crystal & symmetry & system & functional & remark & binding energy (positive for attraction) [eV] \\
\hline
Ru (ruthenium) & P6₃/mmc & interstitial O paired with Mn substituting for Ru, 96-site supercell, 2.81 Å apart, sharing 3 host neighbours, O beside 4 Ru & r2SCAN & not checked against measurements; the functionals find different magnetic states; may not be converged with the k-mesh & -0.003 \\
Mo (molybdenum) & Im3̄m & pair of substitutional manganese atoms on the Mo sublattice, 108-site supercell, 4.48 Å apart, on lattice sites 4.46 Å apart, sharing 2 host neighbours, parallel moments & PBEsol on rescaled r2SCAN geometries & the same calculation in r2SCAN missed its lab check on indium's pairs in Cu and Ag; the functionals find different magnetic states & -0.015 \\